Computed values

| compound | space group | case | theory | remark | result |
|---|---|---|---|---|---|
| C1 O8 Si2 Sn1 | No. 5 | P = 4 GPa | PBE | doubtful | harmonic mean of the directional hole effective masses 3.190 m_0 |
| Ge1 Si2 | No. 164 | -2% equibiaxial strain in (0001) | LDA | - | harmonic mean of the directional hole effective masses 0.191 m_0; energy relative to the unstrained structure 11.38 meV atom⁻¹; average in-plane normal stress (+ tensile, − compressive) -4.647 GPa |